Calculated properties

Zn₃Pb₃Se₅Te [No. 156] | r2SCAN+SOC | effective mass of electrons 0.61 m_e
Al₆As₅Sb [No. 21] | TASK (remark: doubtful) | effective mass of electrons 0.31 m_e
Zn₂PBr [No. 115] | PBEsol | effective mass of electrons 0.34 m_e
LiMgSeI [No. 160] | r2SCAN-L | effective mass of electrons 0.27 m_e
MoW₃O₁₂ [No. 8] | PBEsol (remark: doubtful) | effective mass of electrons 0.39 m_e
SnPtS4 [P-3m1] | optB88-vdW | effective mass of electrons 0.45 m_e
AuBiS₂ [No. 166] | r2SCAN | effective mass of electrons 0.26 m_e
SrAl2S2Se2 [Cccm] | r2SCAN+D4 | effective mass of electrons 0.65 m_e